Calculations on GaInTeS5 (P1) with HSE06 (remark: doubtful: it includes the strain energy of another functional's geometry) yield a mixing energy relative to In2TeS5 and Ga2TeS5 in the P1 structure of -0.242 meV atom⁻¹.